Computed values

Compound, Symmetry, Theory, Remark, Result
tetragonal GdThCN, No. 123, r2SCAN meta-GGA, the magnetic order is undecided, max. atomic moment 6.95 Bohr magnetons; magnetization 1.16 T; spin polarization ratio at the Fermi energy (absolute value) 3 %; FM stabilisation energy against the most favourable competing order 3 meV per magnetic atom
monoclinic Sr2IrTaO6 (strontium iridium tantalum oxide), No. 12, r2SCAN meta-GGA, -, total magnetic moment per atom 0.00 μ_B/atom